Computed values

η-manganese(II) nitride, (101) surface, 8.2 Å slab
functional: DFT-HSE06
remark: not the ground state; doubtful: it includes the strain energy of another functional's geometry
surface energy per unit area: 1.40 J m⁻²

Ba2 P1 Pd6 Si1 [R-3m], point defect Ba_i (q = 0), 30-atom supercell
functional: DFT-PBEsol
density of electronic states g(E) within roughly 0.4 eV on either side of the Fermi level: 0.394 states/eV per atom

Al4 Ca1 O8 Sr1 [Imm2], point defect N_O (site 1 of 3), 1 of 24 replaced
functional: DFT (LDA)
remark: doubtful: it includes the strain energy of another functional's geometry
ΔE_sub: 5.41 eV

Cr3 Mn1 Ru1 V3 [Pmmm]
functional: DFT-PBEsol
mean atomic volume: 11.9 Å^3/atom

Ga1 Ni1 Pt1 Rh1 [F-43m]
functional: DFT-PBEsol
remark: without LO-TO splitting
highest optical phonon frequency at Γ: 216 1/cm

Ag1 Mg2 Pt9 [P4/mmm], point defect In_Mg, 1 of 8 replaced
functional: DFT-r2SCAN
density of electronic states g(E) within roughly 0.4 eV on either side of the Fermi level: 0.736 states/eV per atom

Po1 Se3 [Im-3m]
functional: WC
K0: 71 GPa

cinnabar-type mercury selenide
functional: r2SCAN+D4
calculated width of the largest electronic gap close to EF: 1.169 eV
calculated energy of the lowest unoccupied state relative to the highest occupied state: 1.169 eV
experiment: HgSe (F-43m): band gap = 0.0 eV (zero-gap material)

Co1 Cr2 Se4 [C2/m], (001) surface, 16.3 Å slab
functional: DFT-r2SCAN
density of electronic states g(E) within roughly 0.2 eV on either side of the Fermi level: 0.439 states/eV per atom
DOS spin polarization near EF: 56.17 %
largest on-site spin moment: 3.179 Bohr magnetons

BaSc2As2 [I4/mmm], (100) surface, 8.8 Å film
functional: vdW-DF3-opt1
density of electronic states g(E) within roughly 0.2 eV on either side of the Fermi level: 1.232 states/eV per atom

MgZn2P2, (11-20) film, about 8 Å thick (on the ordered crystal's own axes), with Be for the outermost Zn
functional: DFT-PBEsol
conduction band minimum below the vacuum level: 3.74 eV

Al7 Co1 Ni4 Pt2 [Pm]
functional: BEEF-vdW
net spin moment: 0.04 Bohr magnetons per atom

Ge2 Mn2 Y1 [I4/mmm], (100) surface, 3.9 Å slab
functional: DFT-HSE06
remark: doubtful
work function φ: 4.03 eV

NbW3Mo2 [P4/mmm]
functional: DFT-PBEsol
remark: without LO-TO splitting
highest optical phonon frequency at Γ: 263 1/cm

CoCuAl2 [Fm-3m], (110) surface, 6.1 Å film
functional: DFT (LDA)
density of electronic states g(E) within roughly 0.2 eV on either side of the Fermi level: 0.590 states/eV per atom

B2 Pt3 [R-3c], point defect N_B, 1 of 16 replaced
functional: DFT-HSE06
ΔE_sub: 4.91 eV

cadmium polonide [F-43m], (110) surface, 14.2 Å slab
functional: DFT-HSE06
ionisation energy: 5.25 eV

Ga4 Ir1 Pt3 Sr2 [C222], point defect In_Ga (site 3 of 3), 1 of 12 replaced
functional: DFT-HSE06
remark: doubtful: it includes the strain energy of another functional's geometry
ΔE_sub: 0.84 eV

Al7 As5 P2 [I-4m2], point defect P_i (q = 0), 70-atom supercell
functional: DFT-r2SCAN
total spin moment ms of the cell: 1 Bohr magnetons
largest on-site spin moment: 0.297 Bohr magnetons

Br6 Mn1 Na2 Sn1 [R3], point defect Br_Sn (q = 0), 40-atom supercell, elemental reference states
functional: r2SCAN+rVV10
remark: doubtful
energy of formation: 3.07 eV

Cr1 Mn2 Si1 [Fm-3m], (110) surface, 7.8 Å slab
functional: DFT-PBEsol
remark: doubtful
surface energy per unit area: 2.93 J m⁻²

Nb2 Te6 Zr1 [C2/m], sheet, 2-layer stack
functional: rVV10
density of electronic states g(E) within roughly 0.2 eV on either side of the Fermi level: 0.630 states/eV per atom

As4 Mo1 V1 [Cm]
functional: r2SCAN+SOC
density of electronic states g(E) within roughly 0.2 eV on either side of the Fermi level: 0.497 states/eV per atom

As1 Ga4 N2 Sb1 [P-4m2], point defect Te_Sb, 1 of 4 replaced
functional: DFT-r2SCAN
remark: doubtful
ΔE_sub: -0.22 eV